Within DFT-r2SCAN, the (130) surface of Mg2SiO4 (space group Cmc21) is found to have an IP of 5.6 eV.
The (001) surface of In3SbSe6 (space group P-1) was studied in r²SCAN+rVV10, where its IP equals 5.5 eV.
The (110) surface of Ca5Al6O14 (space group Cmc21) was studied in DFT-r2SCAN, where its IP equals 5.8 eV.
The (110) facet of antiperovskite BiCa$_{3}$N (space group Pm$\bar{3}$m, cubic) was studied in DFT-r2SCAN, where its IP equals 2.0 eV.
The (10$\bar{1}$1) facet of CsTe$_{2}$O$_{6}$ (space group R$\bar{3}$m, rhombohedral) was studied in DFT-r2SCAN, where its IP equals 5.2 eV.
The (110) surface of Y3In5O12 (space group Ia-3d) was studied in DFT-r2SCAN, where its IP equals 5.5 eV.
Within DFT-r2SCAN, the (11$\bar{2}$0) facet of Zn$_{4}$TeSe$_{3}$ (space group R3m, rhombohedral) is found to have an IP of 5.7 eV.
The (10$\bar{1}$0) facet of 2H-AlAgO$_{2}$ was studied in DFT-r2SCAN, where its IP equals 5.4 eV.
The (210) facet of BeLa$_{2}$O$_{4}$ (space group Pnma, orthorhombic) was studied in DFT-r2SCAN, where its IP equals 5.0 eV.
Within r²SCAN+rVV10, the (10$\bar{1}$) facet of HfAgRbSe$_{3}$ (space group P2$_{1}$/m, monoclinic) is found to have an IP of 2.0 eV.
The (100) facet of Al$_{2}$MgTe$_{4}$ (space group I$\bar{4}$, tetragonal) was studied in r²SCAN+rVV10, where its IP equals 5.7 eV.
Within r²SCAN+rVV10, the (110) facet of chalcopyrite GaInP$_{2}$ is found to have an IP of 5.5 eV.
The (010) facet of Ag$_{2}$SrSiS$_{4}$ (space group I222, orthorhombic) was studied in DFT-r2SCAN, where its IP equals 5.5 eV.
Within DFT-r2SCAN, the (12-1) surface of LiYSiO4 (space group P21/c) is found to have an IP of 6.3 eV.
The (111) surface of Tl2SeCl6 (space group Fm-3m) was studied in DFT-r2SCAN, where its IP equals 7.1 eV.
The (112) facet of CuAu-ordered Ga$_{2}$SbAs (space group P$\bar{4}$m2, tetragonal) was studied in r²SCAN+rVV10, where its IP equals 4.9 eV.
The (100) surface of Rb2Cd5As4 (space group Cmcm) was studied in r²SCAN+rVV10, where its IP equals 3.1 eV.
Within r²SCAN+rVV10, the (110) facet of Zr$_{3}$O$_{3}$N$_{2}$ (space group Cmcm, orthorhombic) is found to have an IP of 5.6 eV.
The (011) facet of NbI$_{2}$Cl$_{2}$ (space group Immm, orthorhombic) was studied in r²SCAN+rVV10, where its IP equals 6.3 eV.
The (10-3) surface of KC2O2N5 (space group P21/c) was studied in DFT-r2SCAN, where its IP equals 6.3 eV.
The (010) surface of CuMnGaS3 (space group Cm) was studied in DFT-r2SCAN, where its IP equals 5.5 eV.
Within r²SCAN+rVV10, the (011) facet of SnIn$_{5}$Sb$_{3}$Te (space group C222$_{1}$, orthorhombic) is found to have an IP of 4.7 eV.
Within DFT-r2SCAN, the (010) facet of Sn$_{3}$PbO$_{8}$ (space group Immm, orthorhombic) is found to have an IP of 7.7 eV.
Within DFT-r2SCAN, the (110) surface of CuBC4N4 (space group P-43m) is found to have an IP of 7.3 eV.
The (110) facet of MoZr$_{3}$N$_{6}$ (space group Cmc2$_{1}$, orthorhombic) was studied in DFT-r2SCAN, where its IP equals 5.4 eV.
Within r²SCAN+rVV10, the (101) facet of In$_{2}$Zn$_{3}$Te$_{6}$ (space group C2, monoclinic) is found to have an IP of 4.9 eV.
The (11-1) surface of V5S8 (space group C2/m) was studied in r²SCAN+rVV10, where its IP equals 5.4 eV.
The (10-12) surface of ZnS (space group P6222) was studied in r²SCAN+rVV10, where its IP equals 6.2 eV. In the lab, ZnS (phase not stated) shows an ionisation energy of 7.6 eV.
Within DFT-r2SCAN, the (001) facet of SrSiO$_{3}$ (space group P$\bar{1}$, triclinic) is found to have an IP of 6.0 eV.
The (112) facet of Al$_{2}$SbP (space group P$\bar{4}$m2, tetragonal) was studied in DFT-r2SCAN, where its IP equals 5.3 eV.
The (100) facet of Sr$_{2}$SbH (space group P4/mmm, tetragonal) was studied in r²SCAN+rVV10, where its IP equals 1.4 eV.
The (100) surface of Nd3NTe3 (space group Pnma) was studied in DFT-r2SCAN (remark: 4f levels left out), where its IP equals 5.0 eV.